Computed values

compound  symmetry  method  result
rhombohedral Ba<sub>2</sub>PtInO<sub>6</sub>  R-3m, No. 166  r²SCAN  mean Bader basin volume (Ba) 23.2 Å³; mean Bader basin volume (Pt) 11.4 Å³; mean Bader basin volume (In) 10.8 Å³; mean Bader basin volume (O) 13.2 Å³
tetragonal Sr<sub>3</sub>Ag<sub>2</sub>Fe<sub>2</sub>O<sub>5</sub>Se<sub>2</sub>  I4/mmm, No. 139  r²SCAN  mean Bader basin volume (Ag) 18.3 Å³; mean Bader basin volume (Sr) 16.7 Å³; mean Bader basin volume (Fe) 8.5 Å³; mean Bader basin volume (O) 13.3 Å³; mean Bader basin volume (Se) 27.7 Å³
Rb4Zr6CCl18  C2/m  r²SCAN+rVV10  mean Bader basin volume (Rb) 28.3 Å³; mean Bader basin volume (Zr) 12.8 Å³; mean Bader basin volume (C) 15.7 Å³; mean Bader basin volume (Cl) 31.4 Å³
orthorhombic Ba<sub>5</sub>Sr<sub>2</sub>Au  Cmc2<sub>1</sub>, No. 36  r²SCAN  mean Bader basin volume (Ba) 57.0 Å³; mean Bader basin volume (Sr) 47.7 Å³; mean Bader basin volume (Au) 52.9 Å³
rhombohedral Mg<sub>2</sub>Al<sub>3</sub>Sn  R-3m, No. 166  r²SCAN  mean Bader basin volume (Mg) 8.1 Å³; mean Bader basin volume (Al) 22.2 Å³; mean Bader basin volume (Sn) 40.1 Å³
cubic ZnNb<sub>4</sub>Te<sub>8</sub>  F-43m, No. 216  r²SCAN+rVV10  mean Bader basin volume (Zn) 16.9 Å³; mean Bader basin volume (Nb) 16.0 Å³; mean Bader basin volume (Te) 33.7 Å³
rhombohedral Ra<sub>3</sub>SrZn<sub>2</sub>W<sub>2</sub>O<sub>12</sub>  R3m, No. 160  r²SCAN  mean Bader basin volume (Ra) 23.2 Å³; mean Bader basin volume (Sr) 16.9 Å³; mean Bader basin volume (Zn) 9.0 Å³; mean Bader basin volume (W) 8.5 Å³; mean Bader basin volume (O) 12.6 Å³
La2Ni2In  Pbam  r²SCAN  mean Bader basin volume (La) 22.9 Å³; mean Bader basin volume (Ni) 19.2 Å³; mean Bader basin volume (In) 30.3 Å³
monoclinic BiMg<sub>2</sub>O<sub>4</sub>  C2/m, No. 12  r²SCAN  mean Bader basin volume (Bi) 16.8 Å³; mean Bader basin volume (Mg) 5.0 Å³; mean Bader basin volume (O) 18.0 Å³
Ca4MgIr  C2/c  r²SCAN  mean Bader basin volume (Ca) 19.9 Å³; mean Bader basin volume (Mg) 66.2 Å³; mean Bader basin volume (Ir) 42.0 Å³
Bi3InTe4  I4/mmm  r²SCAN+rVV10  mean Bader basin volume (Bi) 29.9 Å³; mean Bader basin volume (In) 25.6 Å³; mean Bader basin volume (Te) 36.8 Å³
monoclinic Zr<sub>4</sub>Ti<sub>2</sub>In<sub>3</sub>N<sub>3</sub>  C2/c, No. 15  r²SCAN  mean Bader basin volume (Zr) 14.6 Å³; mean Bader basin volume (Ti) 11.1 Å³; mean Bader basin volume (In) 26.4 Å³; mean Bader basin volume (N) 12.4 Å³
hexagonal Zr<sub>2</sub>Mn<sub>3</sub>Al  P6<sub>3</sub>/mmc, No. 194  r²SCAN  mean Bader basin volume (Zr) 16.4 Å³; mean Bader basin volume (Mn) 17.6 Å³; mean Bader basin volume (Al) 15.7 Å³
orthorhombic LaCo<sub>2</sub>SnN  Cmcm, No. 63  r²SCAN  mean Bader basin volume (La) 20.2 Å³; mean Bader basin volume (Co) 14.1 Å³; mean Bader basin volume (Sn) 21.9 Å³; mean Bader basin volume (N) 12.4 Å³
monoclinic YScSe<sub>3</sub>  C2/m, No. 12  r²SCAN+rVV10  mean Bader basin volume (Y) 14.8 Å³; mean Bader basin volume (Sc) 10.9 Å³; mean Bader basin volume (Se) 34.5 Å³
Ca2MgSn9  P4/mmm  r²SCAN  mean Bader basin volume (Ca) 14.5 Å³; mean Bader basin volume (Mg) 8.0 Å³; mean Bader basin volume (Sn) 30.9 Å³
tetragonal Rh<sub>3</sub>PdZn<sub>4</sub>  I4/mmm, No. 139  r²SCAN  mean Bader basin volume (Rh) 16.3 Å³; mean Bader basin volume (Pd) 16.1 Å³; mean Bader basin volume (Zn) 10.6 Å³
triclinic C<sub>22</sub>H<sub>32</sub>F<sub>12</sub>N<sub>8</sub>P<sub>2</sub>Pd  P-1, No. 2  r²SCAN+rVV10  mean Bader basin volume (N) 11.0 Å³; mean Bader basin volume (H) 6.1 Å³; mean Bader basin volume (Pd) 19.8 Å³; mean Bader basin volume (C) 9.3 Å³; mean Bader basin volume (P) 2.1 Å³; mean Bader basin volume (F) 14.6 Å³
orthorhombic Ba<sub>2</sub>V<sub>2</sub>TeO<sub>10</sub>  Pbca, No. 61  r²SCAN  mean Bader basin volume (Ba) 24.2 Å³; mean Bader basin volume (V) 6.5 Å³; mean Bader basin volume (Te) 8.5 Å³; mean Bader basin volume (O) 14.1 Å³
orthorhombic FeBrCl<sub>2</sub>  Imma, No. 74  r²SCAN+U+rVV10  mean Bader basin volume (Fe) 10.6 Å³; mean Bader basin volume (Br) 35.0 Å³; mean Bader basin volume (Cl) 29.1 Å³
Fe2Sn(PO4)3  R-3c  r²SCAN+U  mean Bader basin volume (Fe) 7.6 Å³; mean Bader basin volume (Sn) 16.2 Å³; mean Bader basin volume (P) 2.8 Å³; mean Bader basin volume (O) 15.4 Å³
tetragonal Rh<sub>4</sub>CuZn<sub>3</sub>  I4/mmm, No. 139  r²SCAN  mean Bader basin volume (Rh) 15.9 Å³; mean Bader basin volume (Cu) 10.6 Å³; mean Bader basin volume (Zn) 10.4 Å³
hexagonal Sc<sub>5</sub>Pb<sub>3</sub>  P6<sub>3</sub>/mcm, No. 193  r²SCAN  mean Bader basin volume (Sc) 15.0 Å³; mean Bader basin volume (Pb) 39.7 Å³
orthorhombic SrCaCuGe<sub>2</sub>Si  Fmmm, No. 69  r²SCAN  mean Bader basin volume (Sr) 19.1 Å³; mean Bader basin volume (Ca) 14.8 Å³; mean Bader basin volume (Cu) 20.2 Å³; mean Bader basin volume (Ge) 27.1 Å³; mean Bader basin volume (Si) 25.2 Å³
triclinic TaSbF<sub>10</sub>  P-1, No. 2  r²SCAN+rVV10  mean Bader basin volume (Ta) 9.0 Å³; mean Bader basin volume (Sb) 8.3 Å³; mean Bader basin volume (F) 14.6 Å³
hexagonal Ba<sub>4</sub>Sr<sub>5</sub>  P6<sub>3</sub>/mcm, No. 193  r²SCAN  mean Bader basin volume (Ba) 54.9 Å³; mean Bader basin volume (Sr) 65.0 Å³
cubic LaSc<sub>7</sub>  Fm-3m, No. 225  r²SCAN  mean Bader basin volume (La) 41.2 Å³; mean Bader basin volume (Sc) 24.1 Å³
Sr2NbN3  C2/c  r²SCAN  mean Bader basin volume (Sr) 18.4 Å³; mean Bader basin volume (Nb) 12.1 Å³; mean Bader basin volume (N) 19.1 Å³
triclinic C<sub>15</sub>H<sub>10</sub>Cl<sub>2</sub>O<sub>2</sub>  P-1, No. 2  r²SCAN+rVV10  mean Bader basin volume (C) 10.1 Å³; mean Bader basin volume (H) 5.9 Å³; mean Bader basin volume (O) 15.8 Å³; mean Bader basin volume (Cl) 30.5 Å³
triclinic Ca<sub>3</sub>LaMn<sub>2</sub>Ir<sub>2</sub>O<sub>12</sub>  P1, No. 1  r²SCAN+U  mean Bader basin volume (Ca) 11.3 Å³; mean Bader basin volume (La) 16.7 Å³; mean Bader basin volume (Mn) 7.8 Å³; mean Bader basin volume (Ir) 11.6 Å³; mean Bader basin volume (O) 12.0 Å³
Y3Pd4In7  C2/m  r²SCAN  mean Bader basin volume (Y) 17.2 Å³; mean Bader basin volume (Pd) 24.2 Å³; mean Bader basin volume (In) 22.5 Å³
tetragonal In<sub>2</sub>NpO<sub>6</sub>  P4<sub>2</sub>/mnm, No. 136  r²SCAN+U  mean Bader basin volume (In) 11.7 Å³; mean Bader basin volume (Np) 14.0 Å³; mean Bader basin volume (O) 13.9 Å³